Calculated properties

According to r2SCAN, Au6ScY (Pmm2) has an imaginary part of the interband dielectric function at 0.5 eV of 83, an imaginary part of the interband dielectric function at 0.75 eV of 59, an imaginary part of the interband dielectric function at 1 eV of 30, an imaginary part of the interband dielectric function at 1.25 eV of 21, an imaginary part of the interband dielectric function at 1.5 eV of 18 and an imaginary part of the interband dielectric function at 2 eV of 13.

According to r2SCAN, Rh2Hf3C2 (I4/mmm) has an imaginary part of the interband dielectric function at 0.5 eV of 40, an imaginary part of the interband dielectric function at 0.75 eV of 27, an imaginary part of the interband dielectric function at 1 eV of 16, an imaginary part of the interband dielectric function at 1.25 eV of 13, an imaginary part of the interband dielectric function at 1.5 eV of 14 and an imaginary part of the interband dielectric function at 2 eV of 18.

According to r2SCAN, Sc2ZrNiAu2Al3 (Amm2) has an imaginary part of the interband dielectric function at 3 eV of 12 and an imaginary part of the interband dielectric function at 5 eV of 8.5.

At the r2SCAN level, Ga2Ir2Y (P4/nmm) shows an imaginary part of the interband dielectric function at 3 eV of 14 and an imaginary part of the interband dielectric function at 5 eV of 6.7.

At the r2SCAN level, Ga2Co4Mn2C (I4/mmm) shows an imaginary part of the interband dielectric function at 0.5 eV of 33, an imaginary part of the interband dielectric function at 0.75 eV of 24, an imaginary part of the interband dielectric function at 1 eV of 24, an imaginary part of the interband dielectric function at 1.25 eV of 23, an imaginary part of the interband dielectric function at 1.5 eV of 17 and an imaginary part of the interband dielectric function at 2 eV of 19.

At the r2SCAN level, ZnRh2Y (Fm-3m) shows an imaginary part of the interband dielectric function at 3 eV of 11 and an imaginary part of the interband dielectric function at 5 eV of 6.1.

According to r2SCAN, Zn2Pd5Ca3 (P4/mbm) has an imaginary part of the interband dielectric function at 3 eV of 5.4 and an imaginary part of the interband dielectric function at 5 eV of 4.9.

According to r2SCAN, Ir4La2As3P (P-4m2) has an imaginary part of the interband dielectric function at 0.5 eV of 41, an imaginary part of the interband dielectric function at 0.75 eV of 28, an imaginary part of the interband dielectric function at 1 eV of 16, an imaginary part of the interband dielectric function at 1.25 eV of 17, an imaginary part of the interband dielectric function at 1.5 eV of 17 and an imaginary part of the interband dielectric function at 2 eV of 19.

According to r2SCAN, Cu3MgY2 (P-3m1) has an imaginary part of the interband dielectric function at 3 eV of 7.6 and an imaginary part of the interband dielectric function at 5 eV of 6.6.

According to r2SCAN, CaY2Pd3Al3 (Amm2) has an imaginary part of the interband dielectric function at 3 eV of 12 and an imaginary part of the interband dielectric function at 5 eV of 5.8.

At the r2SCAN level, ScTaB4 (Immm) shows an imaginary part of the interband dielectric function at 0.5 eV of 28, an imaginary part of the interband dielectric function at 0.75 eV of 33, an imaginary part of the interband dielectric function at 1 eV of 36, an imaginary part of the interband dielectric function at 1.25 eV of 36, an imaginary part of the interband dielectric function at 1.5 eV of 27 and an imaginary part of the interband dielectric function at 2 eV of 21.

According to r2SCAN, RhScSb2 (P-3m1) has an imaginary part of the interband dielectric function at 3 eV of 14 and an imaginary part of the interband dielectric function at 5 eV of 11.

According to r²SCAN+rVV10, Au2Sb3 (R-3m) has an imaginary part of the interband dielectric function at 3 eV of 6.1 and an imaginary part of the interband dielectric function at 5 eV of 2.8.

According to r2SCAN, SnNiRh2 (I4/mmm) has an imaginary part of the interband dielectric function at 0.5 eV of 27, an imaginary part of the interband dielectric function at 0.75 eV of 21, an imaginary part of the interband dielectric function at 1 eV of 28, an imaginary part of the interband dielectric function at 1.25 eV of 31, an imaginary part of the interband dielectric function at 1.5 eV of 28 and an imaginary part of the interband dielectric function at 2 eV of 28.

At the r2SCAN level, Ni2RuGa3 (P4/mmm) shows an imaginary part of the interband dielectric function at 0.5 eV of 40, an imaginary part of the interband dielectric function at 0.75 eV of 25, an imaginary part of the interband dielectric function at 1 eV of 25, an imaginary part of the interband dielectric function at 1.25 eV of 22, an imaginary part of the interband dielectric function at 1.5 eV of 18 and an imaginary part of the interband dielectric function at 2 eV of 14.

According to r2SCAN, La2ScAu3Ge4 (P-4m2) has an imaginary part of the interband dielectric function at 0.5 eV of 43, an imaginary part of the interband dielectric function at 0.75 eV of 36, an imaginary part of the interband dielectric function at 1 eV of 26, an imaginary part of the interband dielectric function at 1.25 eV of 21, an imaginary part of the interband dielectric function at 1.5 eV of 23 and an imaginary part of the interband dielectric function at 2 eV of 21.